With DFT-r2SCAN, we obtain for an O atom (bonded to 3 In and 1 Zn; 3.11 Å from the defect) at interstitial H (charge +1; as a hydroxyl; nearest metals In at 2.6 Å, Ga at 2.7 Å, In at 2.7 Å, In at 2.9 Å and In at 3.0 Å) in amorphous indium gallium zinc oxide with an atomic ratio of In:Ga:Zn = 3:1:1 (remark: not checked against measurements; a learned potential made the glass; without the cell's charged background, about 0.2 eV higher per unit of positive charge; with the core hole its sign may differ) a ΔEB(O 1s, initial state) with respect to the pristine-film O average of 0.60 eV and a change in the atom's initial-state O 1s binding energy on introducing the defect of 0.53 eV. Calculations on boundary diffusion of Co in hcp Ru along the (112̄2)[11̄00] symmetric tilt boundary with DFT-PBEsol (remark: the same calculation in r2SCAN missed its lab check) yield an energy penalty for substitutional occupancy by Co relative to its most stable state there of 0.00 eV, an energy of the Co_Ru–v_Ru pair above the most favourable Co configuration there of 2.46 eV and an interstitial or interstitialcy Co defect energy, with the most stable Co state there as zero of 2.60 eV. Calculations on F on O's site next to Si on Ge's site in rutile GeO2 in P42/mnm (charge +1, atom: Si with 5 O at 1.70 to 1.77 Å and 1 F at 2.10 Å, part of the defect) with r2SCAN ΔSCF (remark: such values missed their lab check; the frozen core may make Si's shifts 10 to 20% too large) yield a Si 2p core-level shift with respect to Si_Ge in the 0 charge state of 0.48 eV, a Si 2p initial-state CLS vs. Si_Ge (q = 0) of 0.40 eV and a final-state component of the Si 2p CLS (vs. Si_Ge with q = 0) of 0.08 eV. Calculations on a Cl atom (bonded to Ge of the surface) of the adsorbed product of the step TiCl4 → TiCl3* + Cl* on Ge(100)-p(2×2) (clean, buckled dimers) (surface concentration Γ = 0.78 nm⁻²) with PBEsol ΔSCF on r2SCAN+rVV10 geometries (remark: its lab check passed, but had no case like this; the product may have lower forms) yield a binding energy Eb of the chlorine 2p3/2 level with respect to the vacuum level of the surface without adsorbates (calibrated to one measured line) of 202.97 eV. With r2SCAN-D4//ωB97X-D3(BJ), we obtain for the gas-phase reaction CoCp(CO)2 + Si(OH)(OSiH3)3 → Co(OH)(CO)2 + Si(OSiH3)3(cyclo[CHCHCHCHCH]) (second reactant: a molecular model of a lone silanol; surface modeled: silica) (remark: not checked against measurements; the saddle lies below the separated products; another of the model's groups binds in the highest saddle, which may lie too low) an enthalpy barrier at 298 K with respect to the free reactants on the triplet potential energy surface of 193.8 kJ/mol. With rev-vdW-DF2 on r2SCAN+rVV10 geometries, we obtain for the reaction Ta-O + HCl → Ta-Cl + H-O of one molecule with one Ta-O bond in amorphous Ta2O5 (lowest found in a search over such bonds) (remark: barely checked against measurements; a learned potential made the glass; probably about 0.2 eV too low, to judge by coupled cluster on molecules; the search is unsure in glasses with a metal; the molecule may have easier ways to react; the attacked bond doesn't fully break; a higher saddle may lie on the way) a transition-state energy relative to the gas-phase molecule and pristine glass of 0.46 eV. With DFT-r2SCAN, we obtain for an O atom (bonded to 2 Ga and 1 Zn; 3.52 Å from the defect) at an O vacancy (charge +2; the missing O was bonded to 4 Zn; nearest metals Zn at 2.3 Å, Zn at 2.5 Å, Zn at 2.7 Å, Zn at 2.7 Å and Ga at 3.3 Å) in amorphous Ga-Zn-O with Ga:Zn = 1:1 (remark: not checked against measurements; a learned potential made the glass; without the cell's charged background, about 0.2 eV higher per unit of positive charge; with the core hole its sign may differ) a ΔEB(O 1s, initial state) with respect to the pristine-film O average of 0.03 eV and a change in the atom's initial-state O 1s binding energy on introducing the defect of -0.10 eV. Calculations on BP (F-43m) with Ge on 6.25% of the B sites (2.7×10²¹ cm⁻³) (periodic array of neutral dopants, at the undoped r2SCAN lattice, no spin-orbit coupling) with LAK on r2SCAN geometries (remark: the same calculation in HSE06 missed its lab check) yield a rigid-band electron optical effective mass of the undoped host at equal carrier density of 0.452 mₑ and an unscreened ħω_p (undoped host, rigid bands, same electron concentration) of 2.86 eV. With DFT-HSE06, we obtain for Ga on Hf's site near the interface of amorphous HfO2 on amorphous InGa3Zn2O8 (2.6 Å into the amorphous HfO2 from interface 2, at a site bonded to 6 O, Fermi level at the VBM of amorphous InGa3Zn2O8, against α-Ga and hcp Hf) (remark: one site in one model; a hybrid's energy for a metal is a doubtful reference; not checked against measurements) a defect formation energy in charge state -1 of 7.70 eV. Calculations on the pre-reaction complex of the gas-phase abstraction Mo(N(CH₃)₂)4 + CH₃ → Mo(CH₃NCH₂)(N(CH₃)₂)3 + CH₄ (doublet state) with ωB97X-D3(BJ) yield an entropy relative to the separated reactants at 298 K and 1 bar of -154.9 J/(mol K), a length of the additional Mo-C bond between the two reactants of 2.14 Å, a Mayer bond order of the additional Mo–C bond between the two reactants of 1.16, a Hirshfeld charge of the first reactant fragment of 0.18 e and a spin density summed over the first reactant's atoms of 0.99. Calculations on a surface Al atom (bonded to 3 N, and to N of the adsorbate; 0.1 Å above the adsorbate-free surface's top heavy atom; Al-N 1.87 to 1.89 Å, Al-adsorbate N 1.87 Å; one of 2 alike) beside reacted Sn(NMe2)4 (split into C4H12N2Sn (on Al and N), C2H6N (on Al and N) and C2H6N (on Al)) on bare AlN(101̄0) surface (surface concentration Γ = 0.59 nm⁻²) with PBEsol ΔSCF on r2SCAN+rVV10 geometries (remark: its lab check passed, but had no case like this; other products may be lower) yield an Al 2p3/2 binding energy shift relative to the substrate peak of 0.18 eV. Calculations on the etch step (*As)(*AsCl)(*Cl)2InCl → the surface without it + InCl3(g) (InCl3 leaving; once the site has reacted with 3 Cl2) on bare InAs(110) surface (cell area 1.57 nm²) with r2SCAN+rVV10 (remark: the saddle covers only part of the step) yield an In–As distance at the saddle point, shorter of two bonds broken by the reaction of 3.01 Å, an In-As interatomic distance at the saddle point, longer of two bonds the reaction breaks of 3.87 Å, an interatomic Cl-In distance in the activated complex (bond cleaved by the reaction) of 2.61 Å, an interatomic Cl-As distance in the activated complex (bond cleaved by the reaction) of 2.94 Å and a lower bound on the imaginary frequency of the first-order saddle point of 40 1/cm. Calculations on one Cl atom replacing one O atom in a-InGaZnO₄ (original site bonds O–Ga 1.86 Å, O–Zn 1.97 Å, O–In 2.21 Å, EF = E_CBM, chemical potentials from ½Cl₂ and ½O₂) with HSE06 (relaxed in HSE06) (remark: a learned potential made the glass; not checked against measurements; one site in one model; includes a lasting rearrangement of the glass) yield a formation energy in charge state +1 of 2.00 eV. With r2SCAN ΔSCF on r2SCAN+rVV10 geometries, we obtain for a C atom (bonded to 3 H and O) of intact adsorbed MeOH on clean Pd(111) (surface concentration Γ = 0.95 nm⁻²) a C 1s core-level binding energy (CLBE, Fermi-level reference, aligned to one measured peak) of 285.91 eV. Calculations on the band of the bend of OH bonded to Si (mixed with the Si-O stretch of OH bonded to Si; motion of the slab's own bonds; the higher in wavenumber of 2 such; 2 modes per cell) at the reacting site before the step O-SiMe3* + ZrCl4 → O-ZrCl3* + SiMe3Cl (earlier: SiMe3(NMe2) binds at O-H and loses NMe2 as HNMe2) on (101)-oriented alpha-cristobalite SiO₂ with 4.9 Q3 Si-OH surface sites per nm² (simulation cell of 1.6 nm²) with r2SCAN+rVV10 (remark: such values missed their lab check in r2SCAN+rVV10) yield an intensity-weighted mean harmonic frequency of 976 1/cm. With DFT-r2SCAN, we obtain for Mn at the coincidence interface of Ru(0001) with bcc Ta(110) (one impurity atom per 0.76 nm², near-coincidence match of 6:5 surface cells, in-plane rotation 19.5°, misfit accommodated by straining the tantalum 0.2% and -1.8%) (remark: not checked against measurements; an idealized interface, with no sites tried inside the Ta; the conductor would break within itself first) a ΔE_seg (free surface) for a solute moving from a bulk Ru substitutional site onto the Ru fracture surface, negative if bound of -0.66 eV. With harmonic transition-state theory on optB88-vdW//rev-vdW-DF2, we obtain for the dissociation of adsorbed Zn(C₂H₅)₂ into adsorbed Zn(C₂H₅) and adsorbed C₂H₅ on Mo(110) bearing 2.3 acetylacetonate ligands per nm² (1.75 nm² cell, acac: acetylacetonate) (remark: the same calculation in rev-vdW-DF2 missed its lab check on clean surfaces' barriers; the layer has a lower arrangement that the search missed; may be too fast, as any rise to the separated fragments isn't counted) a log10(reaction probability per collision from the gas) at 300 °C, site blocking by the layer ignored of 0.0. With HISS, we obtain for rhodium at a substitutional site (RhC) in carbon (C) in #227 (total magnetic moment 0 μB for q = +1 and 1 μB for q = 0) (remark: this method missed its lab check) a donor level (+1/0) above Ev of 3.16 eV and a donor level (+1/0) below Ec of 2.86 eV. Calculations on the reaction O2* → 2 O* on Rh(111) precovered with 3.0 PF3 per nm² (1.01 nm² cell) with rev-vdW-DF2 (remark: this method missed its lab check on clean surfaces' barriers; any barrier to entering the layer is left out) yield a TS energy vs. gas-phase reactant of -1.60 eV. With DFT-r2SCAN, we obtain for B on Ge's site next to P on Ge's site in zinc-blende SiGe in F-43m (an ordered alloy, charge 0, Cs symmetry, local vibrational mode: the 6th highest of 10, mostly of atoms other than the defect's B and P, in a phonon gap) a kinetic energy fraction of the mode localised on the 3rd largest contributor of the 3 Si neighbours at 2.10 Å from the defect B of 0.03 and a fraction of the mode's kinetic energy localized on the defect's P atom of 0.02. With HISS, we obtain for a Ga dangling bond (backed by three N) near the interface of SiO2 on the polar faces of Al0.25Ga0.75N (0.6 Å into the Al0.25Ga0.75N from interface 1, the metal face, (0001), of Al0.25Ga0.75N against SiO2, total charge 0, reaction: among the atoms of Ga• + H2S, a step that breaks Ga-O and S-H and forms Al-S, Ga-O and O-H) (remark: one path at one site in one model; a more direct path may be much lower; more than one step, with one saddle converged; not checked against measurements) an ETS − EIS of 1.42 eV and a backward barrier of 1.50 eV. With DFT-HSE06, we obtain for an antimony interstitial (Sbᵢ) in zinc-blende boron arsenide (at the lowest point of the migration energy curve) (remark: not checked against measurements) an algebraically smallest eigenvalue of Pij, the elastic dipole tensor, in the +1 charge state with EF at the valence-band edge (positive if the crystal expands) of 25.4 eV, a P2 (principal elastic dipole components ordered P1 ≤ P2 ≤ P3, positive = expansive), q = +1, EF = E_VBM of 30.9 eV and a largest principal value of the elastic dipole tensor in charge state +1 with the Fermi level at the VBM (positive for lattice expansion) of 49.8 eV. With PBEsol on rescaled r2SCAN geometries, we obtain for a free-standing 0.47 nm thick (110) film of TaN in Fm-3m (3 atomic layers, 300 K, current along [1-10]) (remark: not checked against measurements; functionals differ widely on its moments) a width-normalized ballistic conductance at ΔEF = -0.2 eV of 8.07 G₀/nm, a width-normalized ballistic conductance at ΔEF = -0.1 eV of 8.05 G₀/nm, a width-normalized ballistic conductance at ΔEF = +0.1 eV of 6.96 G₀/nm and a width-normalized ballistic conductance at ΔEF = +0.2 eV of 6.35 G₀/nm. Calculations on a Zn atom (bonded to 4 O; to 5 O without the defect; 2.21 Å from the defect) at an O vacancy (charge +2; the missing O was bonded to 1 In and 3 Zn; nearest metals Zn at 1.6 Å, Zn at 2.2 Å, Zn at 2.2 Å, In at 3.2 Å and In at 3.3 Å) in amorphous In-Zn-O with In:Zn = 1:2 with DFT-r2SCAN (remark: such values missed their lab check; a learned potential made the glass; includes a lasting rearrangement of the glass) yield a ⁶⁷Zn NMR quadrupolar coupling parameter C_Q of 16.4 MHz and a quadrupolar asymmetry of 0.78. With DFT-r2SCAN, we obtain for an O atom (bonded to 1 Ga and 3 Zn; 2.51 Å from the defect) at an O vacancy (charge 0; the missing O was bonded to 1 Ga and 3 Zn; nearest metals Zn at 1.4 Å, Ga at 1.7 Å, Zn at 1.9 Å, Zn at 2.4 Å and Zn at 3.4 Å) in amorphous Ga-Zn-O with Ga:Zn = 1:2 (remark: not checked against measurements; a learned potential made the glass; with the core hole its sign may differ) a ΔEB(O 1s, initial state) with respect to the pristine-film O average of -0.03 eV and a change in the atom's initial-state O 1s binding energy on introducing the defect of 0.17 eV. With DFT-r2SCAN, we obtain for an H atom (neighbours Zn at 1.78 Å (which has 3 O), In at 1.86 Å (4 O); nearest O at 2.70 and 2.70 Å) at an O vacancy holding one H (charge 0; as H on metal; the missing O was bonded to 1 In, 1 Ga and 1 Zn; nearest metals Ga at 2.1 Å, Zn at 2.2 Å, In at 2.2 Å, Zn at 3.3 Å and Zn at 3.5 Å) in amorphous In-Ga-Zn oxide (In:Ga:Zn = 1:3:6) (remark: not checked against measurements; a learned potential made the glass; it may ionize in a larger cell; this form is never the stable one in HSE06) an isotropic ¹H HFCC of 29.7 MHz, a ¹H A-tensor principal value (smallest by absolute value) of 23.8 MHz, a principal value of A(¹H) with the second-largest magnitude of 24.4 MHz and a ¹H hyperfine coupling tensor principal component (largest in magnitude) of 41.0 MHz. With harmonic transition-state theory on r2SCAN+rVV10//rev-vdW-DF2, we obtain for the reaction TiF4* → TiF3* + F* on Al-terminated γ-TiAl(110) precovered with 3.7 CH3CH(CH2)CH3 per nm² (A = 1.37 nm²) (remark: the same calculation in rev-vdW-DF2 missed its lab check on clean surfaces' barriers; the surface itself rearranges; may include a further rebuilding of the surface; the slab's lower magnetic state isn't used; may be too fast, as any rise to the separated fragments isn't counted) a log10 of the forward rate coefficient in s⁻¹ at 200 °C of 3.6, a log10 of the forward rate coefficient in s⁻¹ at 300 °C of 5.2 and a log10 of the forward rate coefficient in s⁻¹ at 400 °C of 6.4. Calculations on cadmium substituting for aluminum (CdAl) in ordered Sc₀.₁₂₅Al₀.₈₇₅N in #8 (chemically ordered alloy, 2a site, 4 N neighbors, mean bond length 1.91 Å) with G0W0@r2SCAN + r2SCAN relaxation energies (remark: the host's gap may be too narrow; not converged with the cell's size; not checked against measurements) yield an acceptor level (0/-1) above Ev of 1.14 eV. With binary-encounter-Bethe (BEB) theory on Hartree-Fock orbitals with an ωB97M-V threshold, we obtain for gaseous Ru(cod)(CO)2 (name: dicarbonyl(1,5-cyclooctadiene)ruthenium) (remark: not checked against measurements) a total electron-impact ionization cross section at 10 eV of 0.848 Å². With PBEsol + Landauer transport, we obtain for the Σ7 (0001) twist grain boundary in hcp Ti (remark: the same calculation in r2SCAN missed its lab check; its magnetic state is unsure) a RA of the spin-up channel alone of 3.89 fΩ m² and a RA_↓ of 3.89 fΩ m². Calculations on (Mg, Nb) co-doped monoclinic Hf₀.₅Zr₀.₅O₂ (P21/c) with 6.25% Mg and 12.5% Nb on the cation sites (zero external stress, random alloy modelled by one Hf₁₃Zr₁₃Nb₄Mg₂O₆₄ SQS) with r2SCAN+rVV10 (remark: not checked against measurements) yield an average high-frequency dielectric constant ε∞ of 4.85. Calculations on an isolated (101̄1)-oriented La₂O₃ film with 6 cation layers, taken from the hexagonal P-3m1 structure (Miller indices referred to a 3.9 × 3.9 × 6.1 Å cell, 2×1 surface cell, 5 H₂O adsorbed per 55 Å² cell on each surface) with r2SCAN on r2SCAN+rVV10 geometries (remark: not checked against measurements) yield an energy relative to bulk hexagonal (P-3m1) phase and free H₂O at 0 K of -263.3 meV per cation.